DFT results

## formation of SiClI* and an adsorbed chlorine atom from SiCl2I* on silicon-terminated C49-type TiSi2(021) (Miller indices for a < c < b)
harmonic transition-state theory on optB88-vdW//rev-vdW-DF2 results
remark: the same calculation in rev-vdW-DF2 missed its lab check on barriers; the surface itself rearranges; a bond is so stretched that an adsorbate may be little more than its pieces; the barrier may be far too high, as the path may not begin at the reactant's lowest pose
log10 of the forward rate constant in s⁻¹ at 200 °C: 6.9
log10 of the forward rate constant in s⁻¹ at 300 °C: 7.9
log10 of the forward rate constant in s⁻¹ at 400 °C: 8.7

## CHNH2 adsorbed on Co/Si-terminated CoSi2(110)
r2SCAN+rVV10//rev-vdW-DF2 results
remark: the same calculation in rev-vdW-DF2 missed its lab check
formation energy E_f with respect to gaseous CH4, NH3 and H2: 0.78 eV

## amorphous In-Ga oxide (In:Ga = 1:1), O atom (bonded to 3 In and 1 Ga; 2.75 Å from the defect) at interstitial H (charge -1; as H on metal; nearest metals Ga at 1.7 Å, Ga at 2.2 Å, In at 2.3 Å, In at 2.9 Å and Ga at 3.1 Å)
r2SCAN meta-GGA results
remark: not checked against measurements; a learned potential made the glass; usually not the lowest form at this charge; includes a lasting rearrangement of the glass; without the cell's charged background, about 0.2 eV higher per unit of positive charge; with the core hole its sign may differ
initial-state contribution to the O 1s binding energy shift from the average over O atoms in the defect-free film: 0.32 eV
initial-state oxygen 1s core-electron binding energy minus that of the same atom without the defect: -0.08 eV

## process H2O2 + GeCl3(OGeH3) → GeCl3(OOH) + GeH3(OH) in the aqueous phase, 1 M in pure H2O, no dissociation, no explicit solvent waters
PBE0-D3(BJ)/SMD//B3LYP-D4 results
remark: checked against only a few measurements
ΔG at 25 °C: 31.4 kJ/mol

## tetragonal YB2C2 [P4/mbm], crystal structure from r2SCAN
r2SCAN + SOC + Boltzmann transport with a constant mean free path results
remark: not checked against measurements
Δρ⊥/ρ0 (orbital, averaged over three axes, Bλ = 100 T·nm): 2.1 %
Δρ⊥/ρ0 (orbital, averaged over three axes, Bλ = 1000 T·nm): 39 %
longitudinal orbital magnetoresistance Δρ/ρ at Bℓ = 100 T nm, averaged over three axes: 0.20 %
longitudinal orbital magnetoresistance Δρ/ρ at Bℓ = 1000 T nm, averaged over three axes: 5.0 %

## zinc-blende GaP [F-43m], vacancy of P, charge -2, spin 1/2, about C2 symmetry, nucleus: P with 4 Ga at 2.35 to 2.56 Å, 2.56 Å from the atom with the most spin, mean of 2 alike
DD-PBE0 on HSE06 geometries results
remark: this charge is never the stable one; the isotropic part lacks core polarization
isotropic component of the phosphorus-31 hyperfine tensor: 240 MHz
dipolar ³¹P hyperfine coupling T (A∥ = A_iso + 2T): 11.3 MHz

## the gas-phase dissociative ionization e⁻ + H2SO4 → SO2(OH) + OH⁺ + 2 e⁻, parent molecule: sulfuric acid
CCSD(T)//ωB97X-D3(BJ) results
remark: not checked against measurements
thermochemical threshold at 0 K: 16.82 eV

## dissociative attachment of a free electron to NHCl (gas phase, products NH⁻ and Cl)
r2SCAN-D4//ωB97X-D3(BJ) results
remark: not checked against measurements
thermochemical threshold at 0 K: 2.47 eV

## a-InGaZnO4 cooled at a rate of 3 × 10¹² K/s, O atom (bonded to 2 In and 1 Ga; 1.79 Å from the defect) at an O vacancy holding two H (charge +2; as one H on metal and a hydroxyl; the missing O was bonded to 3 In and 1 Zn; nearest metals In at 2.1 Å, In at 2.1 Å, In at 2.6 Å, Zn at 2.7 Å and Ga at 3.2 Å)
r2SCAN meta-GGA results
remark: not checked against measurements; a learned potential made the glass; without the cell's charged background, about 0.2 eV higher per unit of positive charge; with the core hole its sign may differ
initial-state contribution to the O 1s binding energy shift from the average over O atoms in the defect-free film: 0.05 eV
initial-state oxygen 1s core-electron binding energy minus that of the same atom without the defect: 0.40 eV

## HCOOH adsorbed on bare AlN(10-10), coverage 1.08 per nm², intact
rev-vdW-DF2//r2SCAN+rVV10 results
remark: not checked against measurements; at best metastable, as a reacted form is lower in r2SCAN+rVV10
adsorption energy (negative if bound): -2.24 eV

## amorphous Al2O3 with 7.2 OH per nm², surface Al atom (bonded to 5 O; 1.4 Å below the surface's top heavy atom)
r2SCAN ΔSCF on r2SCAN+rVV10 geometries results
remark: one small patch, and a learned potential made the glass; the surface is metastable, as it has a lower form; its calibration, in a metal, may not carry over
Al 2p3/2 BE (vs. E_vac, one-point calibration to experiment): 79.40 eV

## cyclo[C(CH3)(SiCl)CHCHCHCH]* → cyclo[C(CH3)(Si)CHCHCHCH]* + Cl* on Si-terminated PtSi(011) (b < a < c)
harmonic transition-state theory on r2SCAN+rVV10//rev-vdW-DF2 results
remark: the same calculation in rev-vdW-DF2 missed its lab check on barriers; the surface itself rearranges
log10 of the forward rate constant in s⁻¹ at 200 °C: 9.4
log10 of the forward rate constant in s⁻¹ at 300 °C: 10.0
log10 of the forward rate constant in s⁻¹ at 400 °C: 10.4

## a free-standing (001) film of 10 cation layers cut from rutile (P42/mnm) TiO2, at -2% biaxial strain, bare
one-shot HSE06 on r2SCAN+rVV10 orbitals and geometries results
remark: not checked against measurements
E_surf (mean of both faces, relative to the equally strained crystal): 1.3 J m-2

## non-crystalline In–Ga–Zn oxide with [In]:[Ga]:[Zn] = 1:1:2, O atom (bonded to 2 In and 1 Ga at 1.85 to 2.15 Å), undefected host, quenched structure no. 2
HSE06 on r2SCAN geometries results
remark: such values missed their lab check; a learned potential made the glass
¹⁷O quadrupole coupling constant (C_Q): 4.62 MHz

## S on the Sc site at the Σ5 (310)[001] symmetric tilt grain boundary of L1_2 Al3Sc, boundary loaded with 1.89 solute atoms per nm²
PBEsol + Landauer transport results
remark: the same calculation in r2SCAN missed its lab check on pure metals' clean boundaries; may not be converged
segregation-induced change in GB specific resistance: 0.31 fΩ m²
areal resistance: 2.07 fΩ m²
mean electron reflection probability: 54.6 %
specific Landauer conductance (per unit area): 0.2638 ×10¹⁵ S/m²

## bare bixbyite-type Y2O3(111), reaction Y(hfac)3* + 3 H* (on O) → Y vacancy holding 3 H + Y(hfac)3(g) at a top Y atom (originally bonded to 5 O), lateral cell area of 1.94 nm²
ωB97M-V//r2SCAN+rVV10 results
remark: not checked against measurements; a state may be metastable
E_des of the etch product: 6.80 eV

## isolated system of one neutral argon atom and one neutral hafnium atom, lowest electronic state located, positive if the negative end points away from Hf
scalar-relativistic r2SCAN results
dipole moment with the atoms 3.5 Å apart: -0.83 D

## HF2⁻-mediated Ge–Sn bond scission in the GeSn model cluster GeF3-SnH3 in water, extra explicit waters: 3, etchant: 1 M, mechanism: associative
PBE0-D3(BJ)/SMD//B3LYP-D4 results
remark: this method missed its lab check; B3LYP-D4 and ωB97M-V disagree, so the saddle may be misplaced
maximum Gibbs energy rise from the reactants or any minimum to a later transition state at 25 °C: 113.7 kJ/mol
log10 k (Eyring, per bond, k in s⁻¹, 25 °C, 1 M etchant): -7.1

## the reaction W(C2H5)F3* → W(C2H5)F2* + F* on W(110)
harmonic transition-state theory on r2SCAN+rVV10//rev-vdW-DF2 results
remark: the same calculation in rev-vdW-DF2 missed its lab check on barriers
log10 of the forward rate constant in s⁻¹ at 200 °C: 4.8
log10 of the forward rate constant in s⁻¹ at 300 °C: 6.3
log10 of the forward rate constant in s⁻¹ at 400 °C: 7.3
log10 of the reverse rate constant in s⁻¹ at 300 °C, per site at unit coverages: 4.4

## tetragonal PtCd [P4/mmm], crystal structure from r2SCAN
r2SCAN + SOC + Boltzmann transport with a constant relaxation time results
remark: the same calculation in r2SCAN missed its lab check on Hall coefficients for a constant mean free path; the mean Hall coefficient's sign depends on the scattering that is assumed
ordinary Hall effect (OHE) coefficient in a weak a-axis magnetic field at 295 K (negative for electrons): -0.434 ×10⁻¹⁰ m³/C
initial slope dρ_H/dB of the ordinary Hall resistivity at 295 K for B ∥ c (negative if electron-like): 1.44 ×10⁻¹⁰ m³/C
ordinary Hall coefficient R0 in the weak-field limit at 295 K, averaged over directions (negative for electron-like carriers): 0.189 ×10⁻¹⁰ m³/C

## GaN(0001) surface terminated by OH on three quarters of the top Ga and by H2O on the remaining quarter, reaction OH* + aniline → NHPh* + H2O, lateral cell area: 1.05 nm²
r2SCAN+rVV10 results
remark: other bonds change too; the polar slab has an unscreened field; the slab has a lower form
dTS(H–O) of the bond formed in the reaction: 1.17 Å
dTS(Ga–N) of the bond formed in the reaction: 2.00 Å
dTS(N–H) of the bond cleaved in the reaction: 1.28 Å
dTS(Ga–O) of the bond cleaved in the reaction: 2.82 Å
lower bound on the imaginary frequency along the reaction coordinate at the transition state: 431 1/cm
ΔZPE‡ relative to the separated reactants: 0.01 eV

## gas-phase ion-pair dissociation e⁻ + AlCl(NH3) → Al(NH3)⁺ + Cl⁻ + e⁻
PBE0-D3(BJ)//ωB97X-D3(BJ) results
remark: not checked against measurements
thermochemical threshold at 0 K: 6.58 eV

## N_O defect in a-In-Zn-O (In/Zn = 1/1), site: O, original bonds: O–Zn 1.86 Å, O–Zn 1.88 Å, O–In 2.07 Å
r2SCAN meta-GGA results
remark: a learned potential made the glass; not checked against measurements, and a related check on crystals missed; the RPA puts such levels lower in energy; one site in one model
E_CBM - E(+/-): 0.33 eV

## breakdown of AlH(CH3)Cl already adsorbed on Al/Ir-terminated IrAl(110) into AlHCl* and CH3*
optB88-vdW//rev-vdW-DF2 results
remark: the same calculation in rev-vdW-DF2 missed its lab check; a bond is so stretched that an adsorbate may be little more than its pieces
forward activation barrier from the adsorbed reactant: 0.85 eV